Calculated properties

## SiBr3_ads → SiBr2_ads + Br_ads on silicon-terminated TiSi2(111) with the C54 structure
harmonic transition-state theory on r2SCAN+rVV10//rev-vdW-DF2 results
remark: the same calculation in rev-vdW-DF2 missed its lab check on barriers
log10 of the forward rate constant in s⁻¹ (200 °C): 11.1
log10 of the forward rate constant in s⁻¹ (300 °C): 11.4
log10 of the forward rate constant in s⁻¹ (400 °C): 11.5
log10 of the backward rate constant in s⁻¹ (300 °C, per site at unit coverages): 10.4

## CH2NH(a) → CHNH(a) + H(a) on the Ir(111) facet
harmonic transition-state theory on optB88-vdW//rev-vdW-DF2 results
remark: the same calculation in rev-vdW-DF2 missed its lab check on barriers; the saddle has no imaginary mode on a rigid slab
log10 of the forward rate constant in s⁻¹ (200 °C): 6.5
log10 of the forward rate constant in s⁻¹ (300 °C): 7.7
log10 of the forward rate constant in s⁻¹ (400 °C): 8.6
log10 of the backward rate constant in s⁻¹ (300 °C, per site at unit coverages): 4.3
log10 of the reaction probability per collision from the gas (300 °C): 0.0

## the reaction SiH3SiHSiH3* → SiH3SiH* + SiH3* on Si-terminated tetragonal MoSi2(112)
harmonic transition-state theory on optB88-vdW//rev-vdW-DF2 results
remark: the same calculation in rev-vdW-DF2 missed its lab check on barriers; the saddle is mainly another motion than the bond's breaking
log10 of the forward rate constant in s⁻¹ (200 °C): 5.5
log10 of the forward rate constant in s⁻¹ (300 °C): 6.6
log10 of the forward rate constant in s⁻¹ (400 °C): 7.5
log10 of the backward rate constant in s⁻¹ (300 °C, per site at unit coverages): 3.1

## CH3O(a) → CH3(a) + O(a) on the Ru(10-15) facet
harmonic transition-state theory on rev-vdW-DF2 results
remark: this method missed its lab check on barriers
log10 of the forward rate constant in s⁻¹ (200 °C): -1.1
log10 of the forward rate constant in s⁻¹ (300 °C): 1.4
log10 of the forward rate constant in s⁻¹ (400 °C): 3.2
log10 of the backward rate constant in s⁻¹ (300 °C, per site at unit coverages): -7.3

## decomposition of surface-bound Rh(CF3C(O)CC(CF3)O) to adsorbed Rh and adsorbed CF3C(O)CC(CF3)O on rhodium (111)
harmonic transition-state theory on RPBE//rev-vdW-DF2 results
log10 of the forward rate constant in s⁻¹ (200 °C): 10.3
log10 of the forward rate constant in s⁻¹ (300 °C): 10.8
log10 of the forward rate constant in s⁻¹ (400 °C): 11.2
log10 of the backward rate constant in s⁻¹ (300 °C, per site at unit coverages): 10.5

## reaction Mo(Cp)* → Mo* + (Cp)* on Mo(321)
harmonic transition-state theory on RPBE//rev-vdW-DF2 results
log10 of the forward rate constant in s⁻¹ (200 °C): 11.2
log10 of the forward rate constant in s⁻¹ (300 °C): 11.6
log10 of the forward rate constant in s⁻¹ (400 °C): 11.8
log10 of the backward rate constant in s⁻¹ (300 °C, per site at unit coverages): 5.9

## reaction RuCl4* + AlCl2* → AlCl3* + RuCl3* on the Al-terminated RuAl(100) surface
harmonic transition-state theory on rev-vdW-DF2 results
remark: this method missed its lab check on barriers; the saddle is only one stage's, and another may be higher; DFT didn't follow the whole path
log10 of the forward rate constant in s⁻¹ (200 °C, per site at unit coverages): 9.1
log10 of the forward rate constant in s⁻¹ (300 °C, per site at unit coverages): 9.6
log10 of the forward rate constant in s⁻¹ (400 °C, per site at unit coverages): 9.9

## the reaction Cu(iPr-amd)* → Cu* + iPr-amd* on Cu(111), iPr-amd: N,N'-diisopropylacetamidinate
harmonic transition-state theory on optB88-vdW//rev-vdW-DF2 results
remark: the same calculation in rev-vdW-DF2 missed its lab check on barriers
log10 of the forward rate constant in s⁻¹ (200 °C): 8.0
log10 of the forward rate constant in s⁻¹ (300 °C): 8.8
log10 of the forward rate constant in s⁻¹ (400 °C): 9.3
log10 of the backward rate constant in s⁻¹ (300 °C, per site at unit coverages): 10.4
log10 of the reaction probability per collision from the gas (300 °C): 0.0

## reaction Ni(tmeda)Cl2* + SiCl3* → Ni(tmeda)Cl* + SiCl4* on Ni/Si-terminated NiSi(111), tmeda: tetramethylethylenediamine
harmonic transition-state theory on r2SCAN+rVV10//rev-vdW-DF2 results
remark: the same calculation in rev-vdW-DF2 missed its lab check on barriers; the path may rise further; only an estimate, as no saddle converged
log10 of the forward rate constant in s⁻¹ (200 °C, per site at unit coverages): 5.4
log10 of the forward rate constant in s⁻¹ (300 °C, per site at unit coverages): 6.5
log10 of the forward rate constant in s⁻¹ (400 °C, per site at unit coverages): 7.2
log10 of the backward rate constant in s⁻¹ (300 °C, per site at unit coverages): 4.7